DFT results

Task: estimate the r²SCAN result for PbZr2O2 (I4/mmm).
Answer: average Bader volume of Pb 32.3 Å^3, average Bader volume of Zr 13.4 Å^3 and average Bader volume of O 11.2 Å^3

Q: What does r²SCAN give for ZrZnIn (Cmmm)?
A: The electric field gradient (EFG) V_zz at zirconium nuclei is 4.39 ×10²¹ V/m², the electric field gradient asymmetry η at the zirconium nucleus is 0.91, the magnitude of C_Q(Zr) is 18.7 MHz, the highest-frequency Zr NQR line is 5.02 MHz, the electric field gradient (EFG) V_zz at indium nuclei is 12.5 ×10²¹ V/m² and the electric field gradient asymmetry η at the indium nucleus is 0.91.

Q: What does r²SCAN give for Ba2AmTaO6 (R-3)?
A: The formation enthalpy is -3.26 eV atom⁻¹.

Task: estimate the r²SCAN result for La2ZnIn8 (P4/mmm).
Answer: rigidity modulus 22.2 GPa, E-modulus 58.6 GPa, Poisson coefficient 0.32, density 7.28 g cm⁻³, bulk modulus (K) 53.5 GPa and universal anisotropy index A^U 0.08

Q: What does r²SCAN give for BiCuNiS3 (P212121)?
A: The splitting of the top two valence bands is 0.00 eV.

Task: estimate the r2SCAN+rVV10 result for Ba3LaInSe6 (R-3c).
Answer: atomic volume 30.5 Å3/atom

Q: What does r2SCAN+rVV10 give for Sr6PtN (C2/m)?
A: The unscreened plasma frequency is 2.13 eV, the rms band velocity at the Fermi level is 3.25 ×10⁵ m/s, the ρ_0λ product is 37.8 ×10⁻¹⁶ Ω m², the min. plasma freq. is 1.69 eV, the maximum plasma frequency is 2.51 eV and the electrical resistivity times electron mean free path (ρ·λ) for transport along the best axis is 28.9 ×10⁻¹⁶ Ω m².

Task: estimate the r²SCAN result for NiPd5Pt2 (I4/mmm).
Answer: Ni-site μ_spin magnitude (incl. SOC) 1.24 Bohr magnetons, Pd-site μ_spin magnitude (incl. SOC) 0.29 Bohr magnetons, Pt-site μ_spin magnitude (incl. SOC) 0.21 Bohr magnetons and net spin magnetic moment including spin–orbit interaction 2.99 μB per formula unit

Q: What does r²SCAN give for TaSi2 (I4/mmm)?
A: The average Bader volume of Ta is 13.9 Å^3 and the average Bader volume of Si is 14.8 Å^3.

Q: What does r²SCAN give for Ni9SnGe2 (P4/mmm)?
A: The interband contribution to ε_2 at 3 eV is 8.7 and the interband contribution to ε_2 at 5 eV is 9.0.

Q: What does r2SCAN+rVV10 give for AsSe2 (C2/m)?
A: The linear pressure coefficient of E_g is -54.1 meV/GPa, the calculated ∂E_g/∂(ln V) is 1.24 eV, the calculated V(∂E_g^dir/∂V) is 3.25 eV and the bulk modulus (K) is 22.9 GPa.

Q: What does r2SCAN+U give for Sr4CoFeO8 (Cmmm)?
A: The n(Co 3d) per atom summed over filled states is 6.8, the centre of gravity of the occupied Co 3d states with respect to the top of the valence band is -5.33 eV, the n(Fe 3d) per atom summed over filled states is 5.6, the centre of gravity of the occupied Fe 3d states with respect to the top of the valence band is -6.09 eV, the n(O 2p) per atom summed over filled states is 5.2 and the centre of gravity of the occupied O 2p states with respect to the top of the valence band is -2.51 eV.

Task: estimate the r²SCAN result for Y2ZrAs3 (I4/mmm).
Answer: n(Y 4d) per atom summed over filled states 2.1, n(Zr 4d) per atom summed over filled states 2.8, barycentre of the filled part of the Zr 4d band referenced to the Fermi energy -3.11 eV, n(As 4s) per atom summed over filled states 1.5, barycentre of the filled part of the As 4s band referenced to the Fermi energy -11.25 eV and n(As 4p) per atom summed over filled states 3.9

Task: estimate the r²SCAN result for NaYb2TaO6 (Pmn2_1).
Answer: electric field gradient (EFG) V_zz at sodium nuclei -2.83 ×10²¹ V/m², electric field gradient asymmetry η at the sodium nucleus 0.44, magnitude of C_Q(Na) 7.11 MHz, highest-frequency Na NQR line 3.67 MHz, electric field gradient (EFG) V_zz at tantalum nuclei -21.1 ×10²¹ V/m² and electric field gradient asymmetry η at the tantalum nucleus 0.23

Task: estimate the r²SCAN result for La8Nb7O22 (Ccc2).
Answer: density of electronic states at ε_F 0.036 per eV per atom

Q: What does r²SCAN give for Eu2InSbO7 (Imma)?
A: The distance to the convex hull is 0.0 meV per atom, the cohesive energy per atom is 5.13 eV atom⁻¹, the density is 7.42 g cm⁻³ and the formation energy E_f calculated with spin–orbit coupling (SOC) is -2.479 eV atom⁻¹.